DFT results

bromine-terminated silicon (100) in the 2×1 reconstruction (one Br at each end of every dimer), one impact of a neutral 35 eV Ar atom, at normal incidence, aiming point 0.1 Å from the highest-lying atom (Br), impact line 0.10 Å from Br 2.1 Å higher than the top and 0.70 Å from Si at the top, slab temperature 0 K, at the maximum of the force on the projectile by DFT (r2SCAN) (remark: not checked against measurements; one trajectory, not a mean) → potential energy with respect to the substrate at rest and the projectile at infinite separation 24.53 eV